* germanium selenide (GeSe), two-dimensional (2D) nanosheet: PBE hole eff. mass (directional harmonic avg.) 0.212 m₀
* rhombohedral Ca3BN2Br3 (R32, no. 155), +3% biaxial strain in the (0001) plane, other dimensions held: PBEsol (remark: doubtful) hole eff. mass (directional harmonic avg.) 3.559 m₀
* tetragonal LiH2N, +1.5% shear strain between [001] and [110]: PBEsol (remark: doubtful) hole eff. mass (directional harmonic avg.) 4.066 m₀
* monoclinic ZnAl6SnN8 (Pm, no. 6), -4.5% uniaxial strain along [010]: PBE hole eff. mass (directional harmonic avg.) 0.681 m₀, strain energy 21.48 meV/atom, uniaxial stress (tension positive) -13.64 GPa
* trigonal HfSnS4 (P-3m1, no. 164): LDA hole eff. mass (directional harmonic avg.) 0.666 m₀
* orthorhombic In2Ga4AlP7 (Imm2, no. 44): PBE+D3(BJ) hole eff. mass (directional harmonic avg.) 0.250 m₀
* trigonal ordered AlP0.5Sb0.5 (P3m1, no. 156), -1.5% uniaxial strain along [11-20]: r²SCAN hole eff. mass (directional harmonic avg.) 0.282 m₀, strain energy 1.888 meV/atom, uniaxial stress (tension positive) -1.646 GPa
* anatase titanium dioxide, at 9 GPa: r²SCAN hole eff. mass (directional harmonic avg.) 1.412 m₀; vs lab value: TiO2 (anatase, I41/amd) at ambient pressure: hole mass = 0.8 m_e
* rhombohedral Sn2HfSiO8 (R3m, no. 160): r²SCAN hole eff. mass (directional harmonic avg.) 3.163 m₀
* ordered TlAl0.5Ga0.5SeTe, two-dimensional (2D) nanosheet: SCAN hole eff. mass (directional harmonic avg.) 0.255 m₀
* tetragonal CdSc2Te4 (I-4, no. 82): r²SCAN hole eff. mass (directional harmonic avg.) 2.246 m₀
* rhombohedral potassium arsenite (KAsO2) (R-3m, no. 166): PBE hole eff. mass (directional harmonic avg.) 2.281 m₀
* monoclinic TiPtS2Se2 (P2/m, no. 10): r2SCAN+D3(BJ)-ATM hole eff. mass (directional harmonic avg.) 0.474 m₀
* orthorhombic NaH2AlCO5 (Imma, no. 74): PBEsol (remark: doubtful) hole eff. mass (directional harmonic avg.) 4.073 m₀
* TiNiSi (F-43m): PBEsol hole eff. mass (directional harmonic avg.) 1.139 m₀, shear modulus (VRH average) 100.1 GPa, polycrystalline Young's modulus (Hill) 251.2 GPa, elastic tensor component C11 288.4 GPa, elastic tensor component C12 111.5 GPa
* ThPdSn (F-43m): AM05 (remark: doubtful) hole eff. mass (directional harmonic avg.) 0.290 m₀
* tetragonal CaSc2HfO6 (P4/mmm, no. 123): PBE hole eff. mass (directional harmonic avg.) 1.010 m₀
* trigonal Mg3S2Te (P3m1, no. 156): r²SCAN hole eff. mass (directional harmonic avg.) 0.486 m₀, shear modulus (VRH average) 18.03 GPa, polycrystalline Young's modulus (Hill) 48.23 GPa, elastic tensor component C11 79.75 GPa, elastic tensor component C12 36.08 GPa
* trigonal Cs2PtC2 (P-3m1, no. 164), +3% uniaxial strain along [0001]: PBEsol (remark: doubtful) hole eff. mass (directional harmonic avg.) 0.459 m₀
* tetragonal Li5AgO2S (P4/mmm, no. 123): r²SCAN hole eff. mass (directional harmonic avg.) 1.157 m₀
* monoclinic InGaAlN3 (Cm, no. 8): LDA (remark: doubtful) hole eff. mass (directional harmonic avg.) 0.425 m₀
* monoclinic SrAl6ZrO12 (C2, no. 5), -3% biaxial strain in the (100) plane, other dimensions held: PBE hole eff. mass (directional harmonic avg.) 2.293 m₀, strain energy 15.89 meV/atom, direction-averaged in-plane stress σip (positive for tension) -7.142 GPa
* orthorhombic ordered ZrGe0.5Si0.5O4 (Pmmm, no. 47): PBE hole eff. mass (directional harmonic avg.) 2.248 m₀
* YLuAl2O6 (I-42m): r²SCAN (remark: doubtful) hole eff. mass (directional harmonic avg.) 1.327 m₀
* tetragonal K3ScF2Cl4 (I4/mmm, no. 139): PBE (remark: doubtful) hole eff. mass (directional harmonic avg.) 5.289 m₀
* ordered WSe1.5S0.5, two-dimensional (2D) nanosheet, +1% uniaxial strain along a shortest lattice vector: GFN1-xTB (tight binding) hole eff. mass (directional harmonic avg.) 0.768 m₀, strain energy 1.010 meV/atom, uniaxial stress as force per unit width (positive for tension) 1.036 N/m
* monoclinic ordered MoSe0.25Te1.75 (Pm, no. 6): rVV10 hole eff. mass (directional harmonic avg.) 1.758 m₀
* Ga2AlN3 (P3m1), -1.5% uniaxial strain along [11-20]: PW91 hole eff. mass (directional harmonic avg.) 0.476 m₀, strain energy 2.194 meV/atom, uniaxial stress (tension positive) -4.183 GPa
* monoclinic Mg4HfSiO8 (C2/m, no. 12), at 8 GPa: PBE (remark: doubtful) hole eff. mass (directional harmonic avg.) 3.344 m₀
* tetragonal PbHfO2S (P4/mmm, no. 123): optB86b-vdW hole eff. mass (directional harmonic avg.) 0.296 m₀
* monoclinic ordered Sn0.75Ge0.25Se (Pm, no. 6), -1% biaxial strain in the (001) plane: r2SCAN+rVV10 hole eff. mass (directional harmonic avg.) 0.256 m₀, strain energy 1.537 meV/atom, direction-averaged in-plane stress σip (positive for tension) -0.871 GPa
* rhombohedral InSb3S6 (R3m, no. 160): r²SCAN hole eff. mass (directional harmonic avg.) 0.565 m₀